{"compound": "Sc4ZrV2Fe8", "space_group": "I41/a", "method": "DFT (r2SCAN)", "D_calc [g cm⁻³]": 5.93, "energy above the lowest-energy combination of other phases [meV atom⁻¹]": 7, "energy of cohesion [eV per atom]": 4.72, "density of states at the Fermi level [per eV per atom]": 0.55}
{"compound": "MnTeO3", "space_group": "Pnma", "method": "r²SCAN+U", "D_calc [g cm⁻³]": 5.83, "energy above the lowest-energy combination of other phases [meV atom⁻¹]": 38}
{"compound": "CuCd3O4", "space_group": "Pmma", "method": "r²SCAN+U", "D_calc [g cm⁻³]": 7.80, "energy above the lowest-energy combination of other phases [meV atom⁻¹]": 34}
{"compound": "Au3SeF", "space_group": "P-1", "method": "r²SCAN+rVV10", "D_calc [g cm⁻³]": 12.05, "energy above the lowest-energy combination of other phases [meV atom⁻¹]": 43, "energy of cohesion [eV per atom]": 3.45, "density of states at the Fermi level [per eV per atom]": 0.14}